Calculated properties

formula; space group; method; energy of mixing from ZrS2 and ZrSe2 in the P63mc structure [meV/atom]
ordered ZrSe1.75S0.25; Cm, No. 8; HSE06+D3(BJ); 1.409